gas-phase dissociation TaCl4(OtBu) → TaCl4 + OtBu by r²SCAN-D4//ωB97X-D3(BJ) (remark: not checked against measurements) => bond strength (BDE, 0 K) 4.23 eV
amorphous indium gallium oxide with an atomic In:Ga ratio of 3:1, In atom (bonded to 5 O; 3.76 Å from the defect) at an O vacancy (charge 0; the missing O was bonded to 4 In; nearest metals In at 1.9 Å, In at 2.1 Å, In at 2.3 Å, In at 3.0 Å and Ga at 3.2 Å) by LAK on r²SCAN geometries (remark: such values missed their lab check, which had only other elements; a learned potential made the glass; it may ionize in a larger cell) => ¹¹⁵In quadrupolar coupling constant C_Q 248 MHz
amorphous InGaZnO$_{4}$ with a low mass density of 5.53 g cm⁻³, In atom (bonded to 6 O; to 5 O without the defect; 3.97 Å from the defect) at an O vacancy (charge 0; the missing O was bonded to 2 In and 2 Zn; nearest metals In at 1.6 Å, In at 1.9 Å, Zn at 2.4 Å, Zn at 3.1 Å and Ga at 3.6 Å) by DFT (r2SCAN) (remark: such values missed their lab check, which had only other elements; a learned potential made the glass) => ¹¹⁵In quadrupolar coupling constant C_Q 284 MHz, EFG asymmetry parameter η 0.50
an isolated pair of neutral Be and I atoms, lowest electronic state found by scalar-relativistic r²SCAN (remark: the basis may hold a barely bound electron too tightly) => energy separation of the two lowest-lying electronic configurations found at an internuclear distance of 0.3 Å 0.40 eV
H–Si(100)(2×1) with one Si–H bond per dimer atom, band of the Si-H stretch of SiH bonded to three Si (one mode per cell) at the reacting site after the step Si-H* + SiMe3Cl → Si-SiMe3* + HCl, 1.2 nm² surface cell by r²SCAN+rVV10 (remark: not checked against measurements; this method's intensities are noisy on Si and Ge, and weak ones by twofold or more; the product may have lower forms) => infrared intensity I$_{⊥}$ (per cell, field perpendicular to the surface plane) 13 km/mol
initially bare NiSi(010), in the setting Pnma, whose b is the shortest axis, after adsorbing 7.1 Cl per nm², reaction HCl(g) → Cl(surface) + 1/2 H2(g), 1.13 nm² cell by RPBE//r²SCAN+rVV10 (remark: not checked against measurements; a rebuilt layer, which a real surface needn't reach; the starting surface has a lower form) => average reaction energy from zero to this coverage -0.70 eV
bare monoclinic HfO2(001), ordered monolayer of the thiol C12H26S (R-SH → RS* + H*, R = dodecyl, H* on a surface anion), 3.79 molecules per nm², 1 per cell by rev-vdW-DF2 (remark: not checked against measurements) => monolayer formation energy per molecule from the uncoated substrate and the vapor (negative values favorable) -2.48 eV, area-normalised energy of reaction between the uncoated substrate and the vapour (negative when exothermic) -9.4 eV/nm²
4H-SiC (P63mc), P on Si's site next to interstitial O, 4H polytype, charge +1, on the Si site with 4 C at 1.88 to 1.89 Å and the C site with 4 Si at 1.88 to 1.90 Å, atom: O with 1 C at 1.40 Å and 2 Si at 1.61 to 2.01 Å, part of the defect by DFT (r2SCAN) => ground-state partial charge on oxygen from Bader analysis -1.47 e
gas-phase dissociation BH2(OMe) → BH2 + OCH3 by CCSD(T)//ωB97X-D3(BJ) (remark: not checked against measurements) => bond strength (BDE, 0 K) 6.03 eV
Zn(C$_{2}$H$_{5}$)/Ir(111) adsorption system by rev-vdW-DF2 => net charge of the adsorbed species by Bader analysis 0.36 e, ΔΦ upon adsorption (1 adsorbate per 1.03 nm²) -0.38 eV, maximum harmonic vibrational wavenumber of the adsorbate 3010 cm^-1
LuPb3 (Pm-3m), r2SCAN structure by hybrid DFT (HSE06) => average Fermi velocity 11.1 ×10⁵ m/s
C$_{2}$H$_{6}$(ads) → 2 CH$_{3}$(ads) on NiSi$_{2}$(111) with Si termination by r²SCAN+rVV10//rev-vdW-DF2 (remark: the same calculation in rev-vdW-DF2 missed its lab check) => intrinsic activation energy of the surface step, from the adsorbed reactant 2.07 eV, E$_{TS}$ − E(gas-phase reactant) 1.86 eV
amorphous In-Ga-Zn-O (In:Ga:Zn = 4:2:3), O atom (bonded to 1 Ga and 2 Zn; 3.79 Å from the defect) at interstitial H (charge -1; as a hydroxyl; nearest metals In at 2.3 Å, In at 2.5 Å, Zn at 2.5 Å, In at 2.6 Å and In at 2.8 Å) by HSE06 on r²SCAN geometries (remark: such values missed their lab check; a learned potential made the glass; metals trap two of the electrons, and in HSE06 such forms are almost never as stable as charge +1) => nuclear quadrupole coupling constant C_Q of ¹⁷O 5.35 MHz
amorphous In-Ga-Zn-O (In:Ga:Zn = 3:1:1), O atom (bonded to 2 In and 1 Zn; 3.57 Å from the defect) at an O vacancy (charge 0; the missing O was bonded to 2 In and 1 Zn; nearest metals In at 1.3 Å, In at 2.2 Å, Zn at 2.8 Å, Ga at 3.2 Å and In at 3.5 Å) by DFT (r2SCAN) (remark: not checked against measurements; a learned potential made the glass; includes a lasting rearrangement of the glass; with the core hole its sign may differ) => initial-state chemical shift of the O 1s binding energy from its mean in the defect-free film -0.45 eV, initial-state ΔBE(O 1s) vs. the same atom without the defect -0.07 eV
SiCl$_{3}$I on Si-terminated HfSi(210) (b < c < a setting) by RPBE//rev-vdW-DF2 (remark: the same calculation in rev-vdW-DF2 missed its lab check; an adsorbate has partly split) => E$_{ads}$ (negative if bound) -0.78 eV, formation energy referenced to gas-phase HCl, SiH$_{4}$, HI and H$_{2}$ -3.39 eV
aqueous conversion of [In(C3H4N2)(H2O)5]³⁺ (octahedral, singlet, ligand bound by 1 ring N, protonated at ring N) to [In(C3H4N2)(H2O)6]³⁺ (pentagonal bipyramidal, singlet, ligand bound by 1 ring N, protonated at ring N), balanced by liquid water; ligand, in any protonation state: imidazole by r²SCAN-D4/SMD//B3LYP-D4 with no outer waters (remark: not checked against measurements) => ΔG⦵ at 25 °C 14.4 kJ mol⁻¹
amorphous indium zinc oxide with an atomic In:Zn ratio of 1:2, In atom (bonded to 6 O; 3.98 Å from the defect) at an O vacancy holding two H (charge 0; as two H on metals; the missing O was bonded to 2 In and 2 Zn; nearest metals Zn at 1.9 Å, In at 2.1 Å, In at 2.2 Å, Zn at 3.0 Å and Zn at 3.3 Å) by DFT (r2SCAN) (remark: such values missed their lab check, which had only other elements; a learned potential made the glass) => ¹¹⁵In quadrupolar coupling constant C_Q -57 MHz, EFG asymmetry parameter η 0.70
low-k organosilicate glass (SiCOH) with a 1:3 CH3:Si ratio (Si$_{30}$C$_{10}$O$_{55}$H$_{30}$ supercell), reaction Si-O + H2O → Si-OH + H-O of one molecule with one Si-O bond, one site chosen for a low-lying TS, d(Si–O) = 1.62 Å, ∠Si–O–Si = 122°, 4 O on the attacked Si, 2 Si on the leaving O by r²SCAN+rVV10 (remark: this method missed its lab check on reaction energies; the glass is a bond-switching model) => Gibbs free energy of reaction at 25 °C with each gas at 1 bar 0.23 eV, Gibbs free energy of reaction at 400 °C with each gas at 1 bar 0.83 eV, Gibbs free energy of reaction at 900 °C with each gas at 1 bar 1.57 eV
gas-phase reaction Ga(OiPr) → GaH + Me2CO by CCSD(T)//PBE0-D3(BJ) (remark: not checked against measurements) => ΔH$_{rxn}$ at 298 K 182.4 kJ mol⁻¹
oxygen vacancy (V_O) close to the interface between amorphous SiO$_{2}$ and amorphous InGaZnO$_{4}$, at a depth of 0.1 Å in amorphous SiO$_{2}$ from interface 2, with 2 In and 1 Si nearest neighbors by TASK (remark: one site in one model; a nearby site is lower; a lower state of another sort isn't counted; the same calculation in HSE06 missed its lab check) => defect effective U parameter centered on charge state +1 -1.61 eV
reaction Ti(CH3CH(CH3)O)3* → Ti(CH3CH(CH3)O)2* + CH3CH(CH3)O* on Si-terminated C49-TiSi2(021) (axes a < c < b) by harmonic transition-state theory on optB88-vdW//rev-vdW-DF2 (remark: the same calculation in rev-vdW-DF2 missed its lab check on barriers) => log10 of the forward rate constant in s⁻¹ at 200 °C 8.0, log10 of the forward rate constant in s⁻¹ at 300 °C 8.8, log10 of the forward rate constant in s⁻¹ at 400 °C 9.3
the gas-phase dissociative ionization e⁻ + FeCl2(CO)2 → FeCl2(CO) + CO⁺ + 2 e⁻ by PBE0-D3(BJ)//ωB97X-D3(BJ) (remark: not checked against measurements) => thermodynamic threshold energy at 0 K 14.58 eV
gas-phase reaction Al(CH3CH(CH2)CH3)Cl2 → AlCl2 + CH3CH(CH2)CH3 by a collision-limit estimate on ωB97M-V//PBE0-D3(BJ) with Lindemann falloff (remark: not checked against measurements) => log10 of the upper-bound first-order rate constant (s⁻¹) at 300 °C under 100 Pa of N$_{2}$ -11.8
OH/NH-covered β-Si$_{3}$N$_{4}$(0001), with 6.0 OH nm⁻² and 6.0 NH nm⁻², reaction O-H* + Hf(MeCp)2Me(OMe) → O-Hf(MeCp)2Me* + MeOH (Hf(MeCp)2Me(OMe) = methoxo(methyl)bis(methylcyclopentadienyl)hafnium), 1.50 nm² periodic slab, gas held at 10 Pa by transition-state theory on HSE06-D3(BJ)//r²SCAN+rVV10 (remark: r2SCAN+rVV10 missed its lab check on sticking probabilities; the slab has a lower form) => log10 of the site-normalized net reaction rate in s⁻¹ at 150 °C, with competing channels neglected -1.1, log10 of the site-normalized net reaction rate in s⁻¹ at 250 °C, with competing channels neglected -1.8, log10 of the site-normalized net reaction rate in s⁻¹ at 350 °C, with competing channels neglected -2.3, log10 of the site-normalized net reaction rate in s⁻¹ at 450 °C, with competing channels neglected -2.6